Simulation summary

compound & symmetry & case & expt. & method & result \\
\hline
monoclinic Cs-Mg-In-Sn compound Cs$_{3}$MgInSn$_{3}$ & P2$_{1}$/m & - & - & r2SCAN & mass per unit volume 4.01 g/cm³; E$_{compound}$ − E$_{competing}$ phases 37 meV atom⁻¹; energy of cohesion 2.31 eV/atom \\
orthorhombic manganese iron germanide (Mn$_{2}$Fe$_{3}$Ge$_{3}$) & Cmcm & - & - & r2SCAN & mass per unit volume 7.74 g/cm³; E$_{compound}$ − E$_{competing}$ phases 59 meV atom⁻¹; energy of cohesion 4.08 eV/atom; Fermi-level density of states 0.43 per eV per atom \\
rhombohedral manganese zinc carbide (Mn$_{2}$ZnC) & R-3m & - & - & r2SCAN & mass per unit volume 6.88 g/cm³; E$_{compound}$ − E$_{competing}$ phases 28 meV atom⁻¹; energy of cohesion 3.96 eV/atom; Fermi-level density of states 0.48 per eV per atom \\
SrCuScF6 & P321 & - & - & r2SCAN & mass per unit volume 4.05 g/cm³; E$_{compound}$ − E$_{competing}$ phases 134 meV atom⁻¹; energy of cohesion 5.16 eV/atom \\
CsCl-type ScCo & - & - & - & r2SCAN & mass per unit volume 5.58 g/cm³; energy of cohesion 4.67 eV/atom; Fermi-level density of states 0.285 per eV per atom \\
monoclinic gallium zirconium oxide (Ga$_{2}$ZrO$_{3}$) & Pc & - & - & r2SCAN & mass per unit volume 5.61 g/cm³; E$_{compound}$ − E$_{competing}$ phases 40 meV atom⁻¹; energy of cohesion 5.74 eV/atom; Fermi-level density of states 0.05 per eV per atom \\
hexagonal chromium nitride (CrN) & P-6m2 & - & CrN (B1, Fm-3m): density 6.1 g/cm³ (X-ray density); CrN (rock-salt, Fm-3m): cohesive energy 5.15 eV per atom & r2SCAN & mass per unit volume 6.46 g/cm³; E$_{compound}$ − E$_{competing}$ phases 333 meV atom⁻¹; energy of cohesion 4.67 eV/atom; Fermi-level density of states 0.37 per eV per atom \\
monoclinic Cu$_{4}$PSe$_{8}$ & P2/c & spin-unpolarized & - & r²SCAN+rVV10 & mass per unit volume 5.29 g/cm³; energy of cohesion 3.32 eV/atom; Fermi-level density of states 0.511 per eV per atom \\
rhombohedral molybdenum silver carbide (Mo$_{6}$AgC) & R-3 & - & - & r2SCAN & mass per unit volume 9.82 g/cm³; E$_{compound}$ − E$_{competing}$ phases 329 meV atom⁻¹; energy of cohesion 5.25 eV/atom; Fermi-level density of states 0.55 per eV per atom \\
hexagonal tungsten nitride (WN$_{2}$) & P6$_{3}$/mmc & spin-unpolarized & WN2 (phase not stated): density 7.7 g/cm³ (298 K) & r2SCAN & mass per unit volume 12.33 g/cm³; energy of cohesion 6.21 eV/atom \\
monoclinic tin sulfide (SnS$_{3}$) & P2$_{1}$/m & - & - & r²SCAN+rVV10 & mass per unit volume 2.85 g/cm³; E$_{compound}$ − E$_{competing}$ phases 52 meV atom⁻¹; energy of cohesion 3.51 eV/atom \\
trigonal Si$_{2}$O$_{3}$I$_{2}$ & P321 & - & - & r²SCAN+rVV10 & mass per unit volume 3.14 g/cm³; E$_{compound}$ − E$_{competing}$ phases 62 meV atom⁻¹; energy of cohesion 5.03 eV/atom \\
monoclinic strontium molybdenum oxide (SrMo$_{2}$O$_{5}$) & P2/m & - & - & r2SCAN & mass per unit volume 6.34 g/cm³; E$_{compound}$ − E$_{competing}$ phases 63 meV atom⁻¹; energy of cohesion 5.85 eV/atom; Fermi-level density of states 0.26 per eV per atom \\
monoclinic strontium gadolinium aluminum oxide (Sr$_{3}$GdAl$_{8}$O$_{16}$) & P2$_{1}$ & - & - & r2SCAN & mass per unit volume 3.84 g/cm³; E$_{compound}$ − E$_{competing}$ phases 73 meV atom⁻¹; energy of cohesion 6.25 eV/atom \\
monoclinic chromium iron arsenide (CrFe$_{3}$As$_{3}$) & C2/m & - & - & r²SCAN+rVV10 & mass per unit volume 7.23 g/cm³; E$_{compound}$ − E$_{competing}$ phases 97 meV atom⁻¹; energy of cohesion 4.06 eV/atom; Fermi-level density of states 0.48 per eV per atom \\
tetragonal Ti-Ta-Cr compound TiTaCr & P4/nmm & - & - & r2SCAN & mass per unit volume 9.75 g/cm³; E$_{compound}$ − E$_{competing}$ phases 136 meV atom⁻¹; energy of cohesion 5.24 eV/atom; Fermi-level density of states 0.89 per eV per atom \\